Relaxed structures from a DFT study of an O vacancy near the interface of amorphous Al2O3 on β-Ga2O3(-201)

They can include metastable forms and reference structures, such as a clean host or a free molecule. Learned potentials proposed many of the starting structures, and made any amorphous part.

A periodic cell (Al48Ga60O161), relaxed in r2SCAN:
269
Lattice="10.5862 0 0 0.3246 10.5813 0 0 0 25.3893" pbc="T T T"
Al 0.438 9.905 0.042
Ga 3.662 6.622 0.245
Ga 5.942 8.665 0.158
Ga 9.862 2.232 0.347
Ga 1.677 4.204 0.438
Ga 7.819 0.13 0.452
O 3.372 4.817 0.786
O 5.433 6.918 0.777
O 7.601 9.047 1.014
O 0.975 2.633 1.056
O 6.187 3.994 1.15
O 0.386 5.48 1.055
O 4.734 9.935 1.093
O 9.577 0.454 1.17
O 6.639 1.42 1.246
O 3.859 1.884 1.233
O 8.368 6.106 1.158
O 2.583 7.68 1.262
O 10.472 8.476 1.296
O 1.829 10.408 1.298
O 8.791 3.371 1.385
Ga 6.452 5.865 2.025
Ga 4.33 3.745 2.088
Ga 2.065 1.586 2.231
Ga 1.027 7.17 2.248
Ga 8.683 8.007 2.196
Ga 3.189 9.255 2.179
Ga 5.046 0.782 2.431
Ga 7.261 2.888 2.489
Ga 9.373 4.931 2.489
Ga 10.835 10.101 2.638
O 2.749 3.202 3.138
O 4.927 5.296 3.108
O 7.111 7.349 3.141
O 9.893 6.705 3.248
O 3.304 0.368 3.293
O 5.498 2.511 3.325
O 7.658 4.624 3.352
O 2.073 6.017 3.408
O 4.284 8.171 3.397
O 1.489 8.82 3.397
O 9.247 9.438 3.441
O 0.621 1.067 3.476
O 6.454 10.238 3.484
O 8.325 1.749 3.582
O 10.523 3.91 3.553
Ga 3.783 6.481 3.963
Ga 5.98 8.521 4.02
Ga 1.659 4.348 4.072
Ga 7.784 0.09 4.162
Ga 10.005 2.253 4.158
Ga 9.764 6.886 5.132
Ga 3.202 0.529 5.157
Ga 5.389 2.652 5.193
Ga 7.57 4.772 5.209
Ga 1.393 8.959 5.247
O 4.908 0.961 5.713
O 7.088 3.084 5.75
O 9.277 5.208 5.724
O 0.862 7.283 5.737
O 3.079 9.438 5.747
O 4.236 3.857 5.922
O 1.502 4.498 5.933
O 6.421 5.977 5.927
O 3.676 6.615 5.863
O 8.62 8.067 5.939
O 5.872 8.72 5.896
O 7.696 0.269 5.998
O 2.073 1.732 5.954
O 9.879 2.399 6.001
O 10.805 10.178 5.972
Ga 4.872 5.392 6.928
Ga 7.07 7.497 6.948
Ga 4.117 8.362 6.938
Ga 0.517 1.149 6.976
Ga 8.121 2.041 7.02
Ga 2.697 3.268 6.961
Ga 10.305 4.156 6.99
Ga 1.918 6.244 6.954
Ga 9.247 9.599 6.977
Ga 6.271 10.495 6.977
O 9.337 0.79 8.008
O 6.569 1.454 8.022
O 0.944 2.917 7.994
O 8.755 3.579 8.035
O 3.136 5.035 7.979
O 0.371 5.669 8.013
O 5.306 7.134 7.968
O 2.55 7.789 7.959
O 7.481 9.239 7.988
O 4.735 9.901 7.987
O 1.551 0.096 8.224
O 3.741 2.227 8.215
O 5.91 4.353 8.223
O 8.093 6.448 8.234
O 10.275 8.549 8.233
Ga 3.259 0.533 8.736
Ga 1.399 8.98 8.746
Ga 5.43 2.671 8.788
Ga 7.601 4.777 8.815
Ga 9.798 6.862 8.788
Ga 0.827 3.083 9.841
Ga 3.033 5.181 9.835
Ga 5.225 7.269 9.82
Ga 7.389 9.389 9.837
Ga 9.228 0.948 9.853
O 0.33 1.41 10.446
O 2.521 3.517 10.446
O 4.706 5.627 10.487
O 6.889 7.73 10.479
O 9.059 9.857 10.466
O 5.917 0.032 10.614
O 3.159 0.686 10.615
O 1.865 6.361 10.642
O 4.061 8.461 10.611
O 1.285 9.128 10.621
O 8.093 2.141 10.699
O 5.343 2.829 10.672
O 10.257 4.262 10.665
O 7.508 4.926 10.708
O 9.694 7.014 10.675
Ga 1.398 0.317 11.594
Ga 6.521 1.561 11.638
Ga 3.582 2.459 11.648
Ga 2.493 7.902 11.595
Ga 10.131 8.765 11.646
Ga 4.679 10.027 11.556
Ga 8.714 3.694 11.686
Ga 5.755 4.563 11.726
Ga 0.315 5.788 11.66
Ga 7.947 6.656 11.712
O 2.919 9.646 12.627
O 4.798 1.252 12.699
O 2.063 1.82 12.684
O 0.742 7.551 12.748
O 8.595 8.187 12.717
O 10.772 10.304 12.662
O 6.982 3.369 12.816
O 4.207 3.975 12.754
O 9.164 5.441 12.819
O 6.383 6.106 12.779
O 7.53 0.511 12.921
O 9.751 2.641 12.917
O 1.337 4.729 12.894
O 3.467 6.901 12.944
O 5.69 9.024 12.857
Ga 9.266 0.933 13.312
Ga 5.174 7.346 13.343
Ga 0.892 3.029 13.384
Ga 3.018 5.193 13.446
Ga 7.41 9.379 13.37
Al 2.804 9.816 14.358
Al 4.719 1.383 14.459
Al 0.671 7.648 14.518
Al 6.966 3.466 14.595
Al 9.217 5.509 14.613
O 4.431 10.343 14.899
O 1.367 0.327 15.15
O 6.341 1.84 15.082
O 0.254 6.024 15.141
O 2.236 8.3 15.116
O 9.153 0.992 15.195
O 0.838 2.971 15.244
O 8.613 3.911 15.191
O 5.341 7.577 15.239
O 2.969 5.157 15.285
O 10.137 8.819 15.31
O 7.289 9.451 15.28
O 3.634 2.434 15.416
O 5.846 4.694 15.441
O 8.105 6.705 15.409
Al 6.423 6.363 15.885
Al 5.443 9.267 15.93
Al 1.975 1.79 16.024
Al 7.419 0.665 16.074
Al 4.145 4.037 16.133
Al 10.686 10.413 16.075
Al 9.74 2.737 16.212
Al 8.712 8.363 16.302
Al 1.433 5.179 16.44
Al 2.385 8.308 16.907
O 5.689 0.022 17.096
O 0.166 1.39 17.127
O 8.03 2.142 17.135
O 10.565 4.185 17.191
O 3.997 9.045 17.195
O 8.725 10.091 17.203
O 2.787 4.201 17.438
O 1.562 6.795 17.36
O 1.115 9.476 17.418
O 2.674 1.04 17.556
O 6.679 7.032 17.581
O 9.379 7.31 17.675
O 5.303 3.691 17.772
Al 4.12 0.08 17.951
Al 6.985 3.118 18.201
Al 1.126 0.433 18.279
Al 8.176 6.204 18.336
O 8.261 4.416 18.568
Al 0.378 7.444 18.72
Al 7.736 0.321 18.787
Al 3.885 4.104 18.784
Al 10.107 4.159 18.862
O 6.566 1.722 19.214
Al 6.487 8.019 19.212
O 10.565 5.763 19.547
O 7.466 9.416 19.611
O 4.32 0.367 19.695
O 4.158 5.539 19.728
O 2.034 7.86 19.671
O 4.81 8.258 19.723
O 0.31 2.906 19.84
O 1.102 0.169 19.946
O 9.034 0.584 19.894
O 7.513 6.709 19.867
O 10.263 8.565 19.936
O 3.429 2.879 19.97
Al 3.508 7.108 20.208
Al 5.142 1.98 20.327
Al 1.846 3.045 20.772
Al 4.362 9.646 20.831
Al 10.425 1.232 20.892
O 5.775 3.643 20.948
Al 1.168 9.091 20.895
Al 9.003 9.52 20.903
Al 0.268 5.785 21.308
Al 5.005 5.238 21.386
Al 7.968 6.43 21.533
O 1.637 4.645 21.615
O 9.204 5.149 21.84
O 2.864 9.383 21.782
O 1.488 1.813 21.921
O 4.041 6.799 21.864
O 10.554 10.201 21.919
O 5.332 1.402 22.001
O 0.847 7.283 22.009
O 8.628 7.982 21.987
O 6.36 6.178 22.138
O 5.532 9.235 22.064
O 9.414 2.149 22.208
O 8.091 10.494 22.293
O 4.241 4.322 22.748
Al 5.562 3.061 22.794
Al 6.442 10.578 22.765
Al 8.844 3.657 22.926
Al 5.438 7.595 22.887
Al 9.207 0.6 23.233
Al 2.605 4.723 23.154
O 7.144 3.652 23.486
Al 3.051 9.375 23.59
Al 1.689 1.69 23.654
Al 8.593 8.242 23.749
Al 0.936 7.32 23.752
O 6.879 7.924 24.011
O 3.01 0.504 24.082
O 2.012 3.374 24.12
O 2.154 6.089 24.193
O 9.824 6.976 24.25
O 4.224 8.138 24.195
O 0.197 0.993 24.333
O 1.472 8.913 24.253
O 5.236 2.365 24.422
O 9.728 4.09 24.398
O 9.385 9.693 24.401
O 6.144 10.448 24.497
O 8.228 1.626 24.653
Al 4.442 0.92 25.161
Al 6.782 2.829 25.176
Al 9.556 5.589 25.314

A periodic cell (Al48Ga60O161), relaxed in r2SCAN:
269
Lattice="10.5862 0 0 0.3246 10.5813 0 0 0 25.3893" pbc="T T T"
Al 0.45 9.919 0.026
Ga 5.96 8.67 0.124
Ga 3.67 6.65 0.217
Ga 9.87 2.241 0.345
Ga 7.819 0.13 0.42
Ga 1.682 4.227 0.434
O 3.37 4.846 0.82
O 5.442 6.931 0.785
O 7.594 9.066 1.039
O 0.978 2.662 1.08
O 0.388 5.505 1.068
O 4.753 9.945 1.106
O 9.585 0.456 1.174
O 3.871 1.901 1.243
O 6.199 4.009 1.164
O 8.381 6.126 1.164
O 6.647 1.424 1.269
O 2.604 7.683 1.287
O 10.482 8.481 1.31
O 1.841 10.419 1.314
O 8.807 3.376 1.406
Ga 6.453 5.875 2.023
Ga 4.335 3.755 2.089
Ga 2.073 1.595 2.23
Ga 1.035 7.177 2.247
Ga 8.686 8.015 2.186
Ga 3.207 9.267 2.171
Ga 5.065 0.784 2.423
Ga 7.268 2.889 2.486
Ga 9.381 4.937 2.476
Ga 10.841 10.104 2.629
O 4.935 5.301 3.13
O 2.76 3.203 3.165
O 7.119 7.351 3.159
O 3.314 0.378 3.302
O 5.502 2.518 3.338
O 9.894 6.708 3.26
O 7.667 4.63 3.36
O 2.072 6.023 3.429
O 4.288 8.18 3.419
O 1.488 8.826 3.41
O 0.626 1.07 3.487
O 9.257 9.439 3.455
O 6.455 10.247 3.512
O 8.327 1.756 3.6
O 10.522 3.921 3.569
Ga 3.783 6.489 3.961
Ga 5.987 8.527 4.02
Ga 1.659 4.351 4.074
Ga 7.794 0.093 4.16
Ga 10.01 2.258 4.154
Ga 9.759 6.883 5.134
Ga 3.199 0.522 5.16
Ga 5.383 2.648 5.198
Ga 7.566 4.769 5.21
Ga 1.387 8.956 5.252
O 4.902 0.958 5.72
O 9.272 5.207 5.728
O 0.857 7.278 5.741
O 7.082 3.081 5.752
O 3.074 9.431 5.753
O 4.231 3.844 5.943
O 1.5 4.487 5.938
O 6.416 5.965 5.946
O 3.672 6.605 5.868
O 8.615 8.059 5.95
O 5.869 8.709 5.902
O 7.694 0.26 6
O 2.069 1.719 5.967
O 9.879 2.391 6.001
O 10.8 10.17 5.984
Ga 4.861 5.384 6.947
Ga 4.108 8.353 6.945
Ga 0.513 1.137 6.992
Ga 8.115 2.03 7.017
Ga 2.689 3.254 6.98
Ga 10.298 4.146 6.99
Ga 1.909 6.235 6.957
Ga 7.061 7.491 6.963
Ga 9.242 9.591 6.992
Ga 6.264 10.485 6.979
O 9.328 0.783 8.008
O 6.557 1.447 8.011
O 0.93 2.905 7.999
O 8.741 3.575 8.016
O 3.117 5.026 7.988
O 0.36 5.662 8.006
O 5.288 7.127 7.978
O 2.537 7.781 7.958
O 7.47 9.233 7.993
O 4.726 9.893 7.983
O 1.555 0.068 8.221
O 3.735 2.193 8.211
O 5.904 4.323 8.211
O 8.097 6.426 8.214
O 10.284 8.526 8.22
Ga 3.252 0.509 8.769
Ga 5.416 2.65 8.795
Ga 7.588 4.765 8.807
Ga 9.79 6.852 8.794
Ga 1.395 8.963 8.777
Ga 5.186 7.264 9.848
Ga 9.211 0.925 9.865
Ga 0.806 3.056 9.859
Ga 2.996 5.163 9.857
Ga 7.364 9.375 9.858
O 0.324 1.369 10.413
O 2.509 3.479 10.408
O 4.688 5.595 10.433
O 6.879 7.694 10.42
O 9.057 9.82 10.413
O 5.877 0.005 10.61
O 3.138 0.649 10.63
O 8.054 2.129 10.636
O 10.23 4.253 10.627
O 4.019 8.456 10.608
O 1.272 9.101 10.635
O 5.311 2.786 10.659
O 7.486 4.904 10.672
O 1.845 6.354 10.659
O 9.683 7 10.659
Ga 1.373 0.292 11.632
Ga 6.497 1.542 11.649
Ga 4.66 9.992 11.627
Ga 3.552 2.424 11.667
Ga 8.683 3.675 11.662
Ga 5.716 4.545 11.711
Ga 0.274 5.78 11.681
Ga 7.904 6.645 11.713
Ga 2.477 7.885 11.662
Ga 10.104 8.749 11.662
O 2.006 1.823 12.644
O 10.724 10.301 12.63
O 4.753 1.188 12.717
O 6.949 3.32 12.747
O 4.149 3.97 12.678
O 6.338 6.079 12.702
O 8.545 8.193 12.653
O 2.893 9.622 12.67
O 7.537 0.464 12.833
O 9.729 2.603 12.844
O 1.315 4.696 12.845
O 9.133 5.426 12.772
O 0.704 7.547 12.781
O 5.696 8.92 12.833
O 3.49 6.866 12.949
Ga 9.234 0.918 13.344
Ga 0.842 3.02 13.391
Ga 2.981 5.175 13.447
Ga 7.382 9.365 13.406
Ga 5.19 7.278 13.493
Al 2.812 9.74 14.441
Al 4.696 1.233 14.522
Al 6.91 3.411 14.547
Al 9.146 5.524 14.598
Al 0.579 7.653 14.596
O 4.465 10.177 14.94
O 6.325 1.785 14.997
O 1.325 0.272 15.14
O 8.565 3.895 15.106
O 0.204 5.984 15.113
O 9.11 1.004 15.183
O 0.776 2.942 15.223
O 2.178 8.247 15.169
O 7.276 9.535 15.243
O 5.718 4.557 15.279
O 2.897 5.074 15.256
O 8.026 6.742 15.259
O 5.36 7.404 15.329
O 3.573 2.342 15.377
O 10.01 8.783 15.379
Al 1.895 1.739 16.005
Al 6.483 6.121 16.027
Al 7.325 0.675 16.098
Al 4.103 3.952 16.092
Al 9.672 2.737 16.21
Al 5.564 9.087 16.158
Al 10.539 10.372 16.152
Al 1.378 5.163 16.441
Al 8.475 8.339 16.412
Al 2.338 8.313 16.985
O 5.638 0.178 17.056
O 0.118 1.39 17.117
O 7.983 2.202 17.087
O 10.508 4.172 17.19
O 8.736 10.187 17.225
O 6.752 8.199 17.345
O 3.947 9.067 17.26
O 2.742 4.198 17.42
O 1.486 6.785 17.352
O 1.051 9.482 17.44
O 2.615 1.064 17.553
O 5.23 3.604 17.733
O 9.263 7.197 17.68
Al 4.089 0.145 17.918
Al 7.955 5.984 18.13
Al 6.977 3.191 18.184
Al 1.083 0.444 18.279
Al 3.862 4.125 18.746
Al 0.252 7.391 18.671
Al 7.797 0.444 18.81
O 8.317 4.301 18.8
Al 10.12 4.153 18.896
Al 6.589 8.264 19.116
O 6.612 1.795 19.233
O 10.659 5.745 19.556
O 2.098 7.909 19.627
O 4.337 0.428 19.677
O 4.172 5.563 19.691
O 7.41 6.763 19.659
O 4.895 8.331 19.724
O 7.537 9.589 19.73
O 9.124 0.663 19.889
O 0.374 2.91 19.856
O 10.285 8.578 19.908
O 1.149 0.186 19.95
O 3.457 2.928 19.986
Al 3.586 7.168 20.14
Al 5.17 2.022 20.31
Al 1.887 3.075 20.784
Al 1.216 9.099 20.83
Al 4.385 9.697 20.806
Al 10.493 1.271 20.897
Al 9.045 9.576 20.876
O 5.79 3.682 20.967
Al 5.021 5.281 21.349
Al 0.3 5.808 21.299
Al 7.963 6.468 21.326
O 1.65 4.657 21.657
O 9.207 5.202 21.8
O 4.07 6.845 21.826
O 2.889 9.419 21.775
O 1.537 1.835 21.936
O 8.625 7.994 21.901
O 10.583 10.223 21.916
O 5.364 1.447 22.002
O 0.881 7.307 21.998
O 6.401 6.223 22.059
O 5.52 9.298 22.091
O 9.459 2.189 22.235
O 8.126 10.514 22.329
Al 6.142 0.041 22.758
Al 5.586 3.112 22.778
O 4.279 4.391 22.77
Al 5.473 7.622 22.829
Al 8.866 3.721 22.894
Al 9.244 0.625 23.217
Al 2.633 4.748 23.16
O 7.172 3.684 23.495
Al 3.088 9.394 23.564
Al 1.719 1.709 23.661
Al 0.964 7.353 23.73
Al 8.612 8.267 23.654
O 6.905 7.947 23.989
O 3.037 0.521 24.098
O 2.046 3.394 24.142
O 2.178 6.115 24.215
O 9.85 7.021 24.232
O 4.256 8.145 24.198
O 1.512 8.932 24.265
O 0.224 1.012 24.352
O 5.256 2.402 24.424
O 9.736 4.136 24.399
O 9.401 9.702 24.4
O 6.184 10.481 24.512
O 8.246 1.652 24.679
Al 4.469 0.954 25.152
Al 6.808 2.863 25.157
Al 9.57 5.643 25.295

A periodic cell (Al48Ga60O161, charge +2), relaxed in r2SCAN:
269
Lattice="10.5862 0 0 0.3246 10.5813 0 0 0 25.3893" pbc="T T T"
Al 0.425 9.916 0.036
Ga 3.653 6.64 0.239
Ga 5.941 8.669 0.154
Ga 7.802 0.137 0.441
Ga 9.852 2.243 0.355
Ga 1.66 4.227 0.422
O 3.351 4.839 0.802
O 5.422 6.931 0.795
O 7.584 9.061 1.036
O 0.967 2.657 1.066
O 0.369 5.501 1.067
O 4.73 9.945 1.107
O 9.563 0.461 1.177
O 3.851 1.9 1.247
O 6.176 4.007 1.164
O 8.357 6.123 1.171
O 6.627 1.429 1.262
O 2.578 7.687 1.278
O 10.46 8.483 1.308
O 1.818 10.419 1.31
O 8.79 3.378 1.409
Ga 6.439 5.875 2.031
Ga 4.315 3.757 2.088
Ga 2.055 1.6 2.232
Ga 1.014 7.178 2.245
Ga 8.671 8.016 2.197
Ga 3.181 9.268 2.176
Ga 5.041 0.791 2.431
Ga 7.25 2.895 2.489
Ga 9.364 4.939 2.485
Ga 10.823 10.11 2.634
O 4.915 5.303 3.126
O 2.743 3.208 3.163
O 7.101 7.355 3.162
O 3.294 0.381 3.303
O 5.488 2.52 3.338
O 9.879 6.711 3.261
O 7.649 4.633 3.362
O 2.054 6.03 3.428
O 4.268 8.186 3.418
O 1.473 8.83 3.406
O 0.61 1.075 3.488
O 9.241 9.444 3.459
O 6.439 10.253 3.509
O 8.309 1.764 3.604
O 10.506 3.925 3.574
Ga 3.766 6.494 3.956
Ga 5.968 8.533 4.015
Ga 1.644 4.357 4.07
Ga 7.777 0.099 4.159
Ga 9.993 2.262 4.154
Ga 9.753 6.889 5.132
Ga 3.189 0.532 5.156
Ga 5.377 2.655 5.195
Ga 7.559 4.775 5.209
Ga 1.378 8.964 5.246
O 4.889 0.97 5.728
O 9.261 5.217 5.738
O 7.07 3.092 5.764
O 0.844 7.292 5.75
O 3.06 9.447 5.76
O 4.227 3.854 5.941
O 1.492 4.499 5.938
O 6.411 5.973 5.943
O 3.663 6.615 5.866
O 5.859 8.72 5.9
O 7.685 0.27 6.002
O 2.064 1.729 5.971
O 9.869 2.401 6.005
O 8.61 8.065 5.951
O 10.794 10.177 5.989
Ga 4.858 5.393 6.931
Ga 7.056 7.499 6.948
Ga 4.103 8.363 6.932
Ga 0.503 1.151 6.98
Ga 8.108 2.041 7.016
Ga 2.684 3.269 6.966
Ga 10.293 4.157 6.987
Ga 1.904 6.245 6.951
Ga 9.232 9.6 6.979
Ga 6.257 10.496 6.972
O 9.32 0.794 8.013
O 6.555 1.456 8.021
O 0.928 2.92 8.001
O 8.741 3.58 8.035
O 3.117 5.039 7.985
O 0.356 5.67 8.014
O 5.286 7.136 7.967
O 2.535 7.791 7.961
O 7.464 9.242 7.989
O 4.722 9.902 7.987
O 1.537 0.096 8.229
O 3.726 2.227 8.223
O 5.895 4.35 8.228
O 8.08 6.447 8.232
O 10.26 8.548 8.236
Ga 3.245 0.532 8.73
Ga 1.384 8.981 8.741
Ga 5.415 2.669 8.783
Ga 7.586 4.777 8.803
Ga 9.783 6.862 8.781
Ga 0.811 3.075 9.847
Ga 3.008 5.175 9.839
Ga 5.201 7.267 9.815
Ga 7.368 9.389 9.836
Ga 9.211 0.944 9.857
O 0.314 1.4 10.437
O 2.505 3.508 10.44
O 6.871 7.722 10.448
O 9.041 9.851 10.45
O 4.686 5.621 10.464
O 5.894 0.036 10.592
O 3.143 0.678 10.606
O 1.835 6.355 10.632
O 4.035 8.457 10.597
O 1.266 9.12 10.614
O 8.069 2.139 10.681
O 5.327 2.82 10.664
O 10.239 4.257 10.654
O 7.495 4.919 10.688
O 9.674 7.007 10.663
Ga 4.659 10.026 11.549
Ga 1.38 0.306 11.596
Ga 6.501 1.557 11.636
Ga 2.465 7.897 11.591
Ga 10.104 8.759 11.644
Ga 3.567 2.45 11.653
Ga 8.693 3.691 11.679
Ga 5.736 4.557 11.708
Ga 0.288 5.783 11.665
Ga 7.925 6.653 11.696
O 2.907 9.639 12.623
O 10.744 10.302 12.642
O 4.779 1.237 12.701
O 2.041 1.81 12.664
O 4.185 3.979 12.725
O 6.356 6.106 12.727
O 0.705 7.545 12.747
O 8.557 8.189 12.687
O 6.962 3.372 12.802
O 9.146 5.435 12.806
O 5.689 9.007 12.795
O 7.518 0.503 12.887
O 9.734 2.626 12.883
O 1.317 4.71 12.878
O 3.444 6.878 12.899
Ga 9.244 0.928 13.311
Ga 5.145 7.344 13.293
Ga 0.868 3.013 13.373
Ga 2.992 5.183 13.436
Ga 7.384 9.382 13.367
Al 2.832 9.779 14.369
Al 4.721 1.318 14.481
Al 0.621 7.645 14.535
Al 6.952 3.472 14.592
Al 9.216 5.485 14.614
O 4.466 10.269 14.92
O 6.334 1.845 15.064
O 0.254 5.997 15.139
O 5.29 7.541 15.146
O 2.224 8.259 15.085
O 1.351 0.239 15.182
O 9.13 0.988 15.178
O 0.81 2.883 15.214
O 8.614 3.881 15.166
O 7.281 9.475 15.244
O 2.962 5.119 15.264
O 10.068 8.774 15.347
O 3.626 2.395 15.41
O 5.854 4.721 15.445
O 8.103 6.67 15.393
Al 6.427 6.423 15.86
Al 1.96 1.727 16.005
Al 5.525 9.154 16.033
Al 7.371 0.66 16.084
Al 4.148 4.011 16.125
Al 10.585 10.366 16.102
Al 9.724 2.686 16.174
Al 8.569 8.32 16.37
Al 1.451 5.183 16.45
Al 2.45 8.28 16.849
O 5.703 0.058 17.09
O 0.135 1.321 17.134
O 8.026 2.133 17.131
O 10.6 4.131 17.172
O 4.008 9.039 17.2
O 8.74 10.104 17.192
O 1.608 6.8 17.343
O 6.668 7.717 17.276
O 2.809 4.207 17.432
O 2.651 1.004 17.549
O 1.093 9.364 17.492
O 9.444 7.348 17.678
O 5.327 3.703 17.762
Al 4.132 0.09 17.939
Al 7.009 3.137 18.213
Al 1.12 0.406 18.298
O 8.342 4.342 18.616
Al 0.486 7.798 18.55
Al 8.778 6.109 18.708
Al 7.774 0.374 18.787
Al 10.155 3.965 18.836
Al 3.91 4.11 18.777
Al 6.567 8.107 19.077
O 6.592 1.746 19.228
O 10.378 5.668 19.525
O 7.519 9.471 19.625
O 4.338 0.378 19.684
O 4.171 5.556 19.699
O 7.518 6.714 19.742
O 2.06 7.891 19.657
O 4.882 8.27 19.703
O 0.399 2.809 19.826
O 9.083 0.619 19.886
O 10.273 8.58 19.935
O 1.128 0.13 19.962
O 3.458 2.884 19.963
Al 3.55 7.139 20.165
Al 5.163 1.988 20.329
Al 1.896 3.027 20.79
Al 4.383 9.649 20.817
Al 10.472 1.219 20.914
Al 1.184 9.075 20.932
Al 9.003 9.558 20.896
O 5.777 3.662 20.951
Al 0.227 5.794 21.28
Al 4.985 5.251 21.367
Al 7.921 6.467 21.486
O 1.603 4.65 21.581
O 9.16 5.189 21.842
O 4.02 6.817 21.841
O 2.88 9.383 21.788
O 1.52 1.8 21.937
O 10.557 10.204 21.933
O 5.332 1.421 22.008
O 0.831 7.288 21.985
O 8.604 8.002 21.951
O 6.335 6.207 22.094
O 5.524 9.258 22.081
O 9.438 2.174 22.216
O 8.094 10.521 22.296
O 4.212 4.334 22.729
Al 6.117 0.017 22.77
Al 5.548 3.082 22.792
Al 8.832 3.682 22.925
Al 5.421 7.611 22.871
Al 2.576 4.745 23.131
Al 9.204 0.625 23.236
O 7.13 3.671 23.492
Al 3.054 9.384 23.592
Al 1.691 1.699 23.674
Al 0.923 7.334 23.735
Al 8.581 8.259 23.719
O 6.871 7.927 24.005
O 3.007 0.51 24.104
O 1.992 3.397 24.113
O 2.135 6.1 24.191
O 9.814 7.002 24.24
O 4.217 8.133 24.206
O 0.192 1.005 24.347
O 1.466 8.922 24.25
O 5.222 2.386 24.427
O 9.71 4.116 24.408
O 9.366 9.707 24.405
O 6.153 10.463 24.512
O 8.221 1.65 24.667
Al 4.44 0.936 25.166
Al 6.77 2.85 25.171
Al 9.542 5.622 25.311
